Computed values

We ran harmonic transition-state theory on RPBE//rev-vdW-DF2 on the reaction Rh(C2H4)2(acac)* → Rh(C2H4)(acac)* + C2H4* on Rh(111) precovered with 10.2 O per nm² (1.57 nm² cell, acac: acetylacetonate) (remark: any barrier to entering the layer is left out; may be too fast, as any rise to the separated fragments isn't counted) and found that its log10 of the reaction probability per collision from the gas (300 °C, if the layer doesn't block it) is -13.0.

When the reaction Ru(C6H6)(chd)* → Ru(C6H6)* + chd* on Ru(10-15) precovered with 5.9 O per nm² (1.69 nm² cell, chd: 1,3-cyclohexadiene) is calculated with harmonic transition-state theory on rev-vdW-DF2 (remark: this method missed its lab check on clean surfaces' barriers; the barrier may be far too high, as the path may not begin at the reactant's lowest pose; the layer rearranges into a higher form than its reference, and a lower one may exist; the search may have missed a lower arrangement of the layer; no saddle was found on the path; may be too fast, as any rise to the separated fragments isn't counted), the log10 of the reaction probability per collision from the gas (300 °C, if the layer doesn't block it) is 0.0.